VV⁰ in 3C-SiC with back Sn+Sn at (−0.35, −0.35, +0.5)% strain by PBE spin-spin tensor => zero-field splitting parameter D 1487 MHz
NV⁻ center in diamond under (+1.8, +1.8, 0)% strain by VASP (PBE) => zero-field splitting parameter D 2690 MHz, transverse zero-field splitting E 0.611 MHz, A_iso(¹³C, C1) 87.7 MHz, dipolar coupling constant b for ¹³C on site C1 26.4 MHz